CuAu-ordered GaAlAs2 (space group P-4m2, no. 115), vanadium atom occupying an aluminum lattice site, chemically ordered alloy by r²SCAN => Bader charge on V for defect charge state q = 0 1.23 e, Bader charge on V for defect charge state q = -1 1.11 e